{"compound": "NbGaBa2O6", "space_group": "P4/mmm, tetragonal", "system": "F replacing O (next to 1 Ga and 1 Nb), 1 in 24", "method": "SevenNet-l3i5 (machine-learned potential)", "ΔE_sub [eV]": -1.23}
{"compound": "RhCaGe2", "space_group": "C2/m, monoclinic", "system": "Ru replacing Rh, 1 in 8", "method": "r2SCAN", "ΔE_sub [eV]": 0.97}
{"compound": "AlSr2GeAs", "space_group": "P-1, triclinic", "system": "Si replacing Ge, 1 in 6", "method": "r2SCAN", "ΔE_sub [eV]": 0.47}
{"compound": "Mo3TaS6Se2", "space_group": "P-6m2, hexagonal", "system": "Cl replacing Se, 1 in 8", "method": "r²SCAN+D3(BJ)", "ΔE_sub [eV]": -1.36}
{"compound": "RuIrCu2Al8", "space_group": "P422", "system": "Co substituting for Cu (next to 8 Al and 2 Ru), 1 in 8", "method": "PBEsol", "ΔE_sub [eV]": -0.61}
{"compound": "Cd2Zn3O5", "space_group": "Imm2", "system": "Al substituting for Zn (site 1 of 2), 1 in 9", "method": "r²SCAN+D4", "remark": "doubtful: it includes the strain energy of another functional's geometry", "ΔE_sub [eV]": -3.60}
{"compound": "Al3Ga4N3P4", "space_group": "Cm, monoclinic", "system": "S replacing N (next to 4 Al), 1 in 9", "method": "r²SCAN+D3(BJ)-ATM", "ΔE_sub [eV]": -0.17}
{"compound": "ordered SnSi1.5Ge1.5C", "space_group": "I-4m2, tetragonal", "system": "Pb replacing Si (next to 4 C), 1 in 15", "method": "PBEsol", "ΔE_sub [eV]": 0.43}
{"compound": "ordered Cs1.5Rb0.5S", "space_group": "P-4m2, tetragonal", "system": "O replacing S, 1 in 16", "method": "MACE-MPA-0 (machine-learned potential)", "ΔE_sub [eV]": 0.46}
{"compound": "Cu2RhSc", "space_group": "P4/mmm, tetragonal", "system": "Mn replacing Rh, 1 in 8", "method": "r²SCAN+rVV10", "ΔE_sub [eV]": 2.02}
{"compound": "defect chalcopyrite manganese gallium sulfide", "system": "Sn replacing Ga (site 1 of 2), 1 in 10", "method": "PBEsol", "ΔE_sub [eV]": 1.39}
{"compound": "ordered Sr0.5Ca0.5Pd2Sn", "space_group": "P-6m2, hexagonal", "system": "Ba replacing Ca, 1 in 4", "method": "HSE06", "remark": "doubtful: it includes the strain energy of another functional's geometry", "ΔE_sub [eV]": 0.37}
{"compound": "PbCaNa2Cl6", "space_group": "R3, rhombohedral", "system": "S replacing Cl (site 2 of 2), 1 in 18", "method": "r2SCAN", "ΔE_sub [eV]": 3.05}
{"compound": "In2ZnSiO6", "space_group": "R-3, rhombohedral", "system": "Ga replacing Zn, 1 in 4", "method": "HSE06", "remark": "doubtful: it includes the strain energy of another functional's geometry", "ΔE_sub [eV]": 0.99}
{"compound": "Ga6N3P2As", "space_group": "C222", "system": "Se substituting for P, 1 in 4", "method": "MACE-MPA-0 (machine-learned potential)", "ΔE_sub [eV]": -0.19}
{"compound": "RuZrBa2O6", "space_group": "I4/mmm, tetragonal", "system": "F replacing O, 1 in 18", "method": "PBEsol", "ΔE_sub [eV]": -0.64}
{"compound": "Na2PdS2", "space_group": "Cmc21", "system": "Cd substituting for Na (7-fold site), 1 in 12", "method": "HSE06", "remark": "doubtful: it includes the strain energy of another functional's geometry", "ΔE_sub [eV]": 2.02}
{"compound": "KBa3Ru2O9", "space_group": "P-3m1", "system": "C substituting for O (5-fold site), 1 in 18", "method": "MACE-MPA-0 (machine-learned potential)", "remark": "not the ground state", "ΔE_sub [eV]": 4.75}
{"compound": "MgLa2Al7", "space_group": "P-4m2", "system": "Si substituting for Al (site 2 of 5), 1 in 28", "method": "HSE06", "ΔE_sub [eV]": 0.55}
{"compound": "Fe2MnGe3", "space_group": "Cmmm, orthorhombic", "system": "In replacing Ge (site 2 of 2), 1 in 18", "method": "BEEF-vdW", "remark": "doubtful: it includes the strain energy of another functional's geometry", "ΔE_sub [eV]": 0.68}
{"compound": "SnGe5S3Te3", "space_group": "P1, triclinic", "system": "Li replacing Ge (site 3 of 5), 1 in 10", "method": "rev-vdW-DF2", "remark": "doubtful: it includes the strain energy of another functional's geometry", "ΔE_sub [eV]": -1.38}
{"compound": "Nb4GeC2Sb", "space_group": "P-6m2, hexagonal", "system": "Al replacing Ge, 1 in 4", "method": "r²SCAN+rVV10", "ΔE_sub [eV]": 0.59}
{"compound": "Pd4MgSr2Si3", "space_group": "P-4m2, tetragonal", "system": "Ge replacing Si (4-fold site), 1 in 12", "method": "PET-OMat-S (machine-learned potential)", "ΔE_sub [eV]": -0.17}
{"compound": "Sb2Se2Te", "space_group": "R3m, rhombohedral", "system": "I replacing Te, 1 in 7", "method": "rVV10", "ΔE_sub [eV]": -0.22}
{"compound": "Sc8As3Se4", "space_group": "C2/m", "system": "Sn substituting for As (site 2 of 2), 1 in 6", "method": "r²SCAN+SOC", "remark": "doubtful: it includes the strain energy of another functional's geometry", "ΔE_sub [eV]": 2.32}
{"compound": "Ca2AgAl7", "space_group": "P-4m2", "system": "Cd substituting for Ag, 1 in 4", "method": "r2SCAN", "ΔE_sub [eV]": 0.21}
{"compound": "Zn8Ni4Y", "space_group": "C2/m, monoclinic", "system": "Pd replacing Ni, 1 in 8", "method": "LDA", "remark": "doubtful: it includes the strain energy of another functional's geometry", "ΔE_sub [eV]": -0.22}
{"compound": "IrTa3", "space_group": "Pm-3n, cubic", "system": "Hf replacing Ta, 1 in 24", "method": "mBEEF", "remark": "doubtful: it includes the strain energy of another functional's geometry", "ΔE_sub [eV]": 0.01}
{"compound": "Zr5Ge4", "space_group": "P63/mcm, hexagonal", "system": "Ta replacing Zr (7-fold site), 1 in 20", "method": "r²SCAN+SOC", "remark": "doubtful: it includes the strain energy of another functional's geometry", "ΔE_sub [eV]": 1.24}
{"compound": "Au2Mg5Ba", "space_group": "Immm, orthorhombic", "system": "In replacing Mg (2-fold site), 1 in 20", "method": "PET-OMat-S (machine-learned potential)", "ΔE_sub [eV]": -0.11}
{"compound": "NbW3S5Te3", "space_group": "P3m1", "system": "As substituting for S (site 3 of 5), 1 in 15", "method": "r²SCAN+D3(BJ)-ATM+SOC", "ΔE_sub [eV]": 1.56}
{"compound": "ZrLa2SrO6", "space_group": "R3, rhombohedral", "system": "Ta replacing Zr, 1 in 4", "method": "r²SCAN+D3(BJ)-ATM", "ΔE_sub [eV]": 2.90}